[r²SCAN] trigonal Sc3CoRh2 (#164): mean Bader basin volume (Sc) = 10.3 Å³, mean Bader basin volume (Co) = 18.8 Å³, mean Bader basin volume (Rh) = 24.0 Å³
[r²SCAN] Ba2Pt4GeAs3 (P-4m2): mean Bader basin volume (Ba) = 23.5 Å³, mean Bader basin volume (Pt) = 22.6 Å³, mean Bader basin volume (Ge) = 16.5 Å³, mean Bader basin volume (As) = 18.8 Å³
[r²SCAN+rVV10] hexagonal CaAuBi (#186): mean Bader basin volume (Ca) = 14.5 Å³, mean Bader basin volume (Au) = 29.6 Å³, mean Bader basin volume (Bi) = 33.0 Å³
[r²SCAN+rVV10] monoclinic Ba5IrBr5 (#12): mean Bader basin volume (Ba) = 30.2 Å³, mean Bader basin volume (Ir) = 49.0 Å³, mean Bader basin volume (Br) = 44.0 Å³
[r²SCAN] rhombohedral Sm2Fe17H3 (#166): mean Bader basin volume (Sm) = 17.2 Å³, mean Bader basin volume (Fe) = 13.0 Å³, mean Bader basin volume (H) = 4.7 Å³
[r²SCAN] hexagonal YV2B6 (#191): mean Bader basin volume (Y) = 11.3 Å³, mean Bader basin volume (V) = 9.5 Å³, mean Bader basin volume (B) = 9.0 Å³
[r²SCAN+rVV10] C4H5EuN2O7S (P21/c): mean Bader basin volume (Eu) = 14.7 Å³, mean Bader basin volume (C) = 7.9 Å³, mean Bader basin volume (O) = 16.1 Å³, mean Bader basin volume (N) = 13.9 Å³, mean Bader basin volume (H) = 3.5 Å³, mean Bader basin volume (S) = 3.5 Å³
[r²SCAN] cubic ZrCoCuAl (#216): mean Bader basin volume (Zr) = 13.4 Å³, mean Bader basin volume (Co) = 17.9 Å³, mean Bader basin volume (Cu) = 16.8 Å³, mean Bader basin volume (Al) = 10.5 Å³
[r²SCAN+rVV10] hexagonal Y6MoSb2 (#189): mean Bader basin volume (Y) = 19.5 Å³, mean Bader basin volume (Mo) = 47.0 Å³, mean Bader basin volume (Sb) = 42.9 Å³
[r²SCAN] cubic Na8TiP4 (#227): mean Bader basin volume (Na) = 10.9 Å³, mean Bader basin volume (Ti) = 11.1 Å³, mean Bader basin volume (P) = 50.1 Å³
[r²SCAN+U+rVV10] trigonal Cs3TlMn2Br8 (#164): mean Bader basin volume (Cs) = 42.9 Å³, mean Bader basin volume (Tl) = 29.7 Å³, mean Bader basin volume (Mn) = 15.1 Å³, mean Bader basin volume (Br) = 44.8 Å³
[r²SCAN+rVV10] tetragonal Tl4PoSe5 (#87): mean Bader basin volume (Tl) = 26.3 Å³, mean Bader basin volume (Po) = 25.9 Å³, mean Bader basin volume (Se) = 29.6 Å³
[r²SCAN] tetragonal Ba3IrO7 (#127): mean Bader basin volume (Ba) = 23.0 Å³, mean Bader basin volume (Ir) = 9.5 Å³, mean Bader basin volume (O) = 13.6 Å³
[r²SCAN] orthorhombic Y5MgIn6 (#71): mean Bader basin volume (Y) = 18.5 Å³, mean Bader basin volume (Mg) = 9.5 Å³, mean Bader basin volume (In) = 34.6 Å³
[r²SCAN+U] tetragonal Ba2NiO4 (#139): mean Bader basin volume (Ba) = 22.5 Å³, mean Bader basin volume (Ni) = 7.4 Å³, mean Bader basin volume (O) = 12.8 Å³
[r²SCAN] orthorhombic Hf2NbRh5 (#55): mean Bader basin volume (Hf) = 12.3 Å³, mean Bader basin volume (Nb) = 12.5 Å³, mean Bader basin volume (Rh) = 18.0 Å³
[r²SCAN] monoclinic Rh2PtB2 (#9): mean Bader basin volume (Rh) = 14.4 Å³, mean Bader basin volume (Pt) = 16.4 Å³, mean Bader basin volume (B) = 6.0 Å³
[r²SCAN+rVV10] rhombohedral NaSr2InCl6 (#146): mean Bader basin volume (Na) = 9.7 Å³, mean Bader basin volume (Sr) = 19.0 Å³, mean Bader basin volume (In) = 32.3 Å³, mean Bader basin volume (Cl) = 37.0 Å³
[r²SCAN] tetragonal Cu2InF8 (#97): mean Bader basin volume (Cu) = 9.2 Å³, mean Bader basin volume (In) = 10.5 Å³, mean Bader basin volume (F) = 13.0 Å³
[r²SCAN+rVV10] monoclinic Rb2PuSnSe4 (#10): mean Bader basin volume (Rb) = 28.7 Å³, mean Bader basin volume (Pu) = 21.0 Å³, mean Bader basin volume (Sn) = 23.1 Å³, mean Bader basin volume (Se) = 37.0 Å³
[r²SCAN+rVV10] monoclinic Rb3Y2PuSe6 (#12): mean Bader basin volume (Rb) = 28.3 Å³, mean Bader basin volume (Y) = 15.5 Å³, mean Bader basin volume (Pu) = 21.8 Å³, mean Bader basin volume (Se) = 38.5 Å³
[r²SCAN] monoclinic Ti4Ta2Al3C3 (#15): mean Bader basin volume (Ti) = 9.8 Å³, mean Bader basin volume (Ta) = 15.6 Å³, mean Bader basin volume (Al) = 20.2 Å³, mean Bader basin volume (C) = 12.1 Å³
[r²SCAN] Rb3LiPb4 (Cmcm): mean Bader basin volume (Rb) = 33.7 Å³, mean Bader basin volume (Li) = 4.6 Å³, mean Bader basin volume (Pb) = 52.8 Å³
[r²SCAN+rVV10] Tl5SeBr2F (Cmc21): mean Bader basin volume (Tl) = 30.2 Å³, mean Bader basin volume (Se) = 34.1 Å³, mean Bader basin volume (Br) = 33.5 Å³, mean Bader basin volume (F) = 15.1 Å³